the reaction SiFI3* → SiFI2* + I* on Si-terminated C54-TiSi2(111)
functional: r2SCAN+rVV10//rev-vdW-DF2
remark: not checked against measurements
reaction energy with each species adsorbed separately: -1.13 eV